Computed values

| Formula | Symmetry | Case | Functional | Remark | Result |
|---|---|---|---|---|---|
| C1 Si5 | P-6m2, No. 187 | neutral vacant Si site (site 4 of 5), 36-atom supercell | r2SCAN | doubtful: the result may have an error that comes from the set-up or the analysis | avg. 1NN radial relaxation around the defect (+ outward, − inward) 0.130 Å |
| Ag1 Bi2 Ir1 Lu2 | R3m, No. 160 | neutral vacant Bi site (4-fold site), 24-atom supercell | PBE | - | avg. 1NN radial relaxation around the defect (+ outward, − inward) -0.030 Å; maximum atomic displacement in the host lattice 0.168 Å |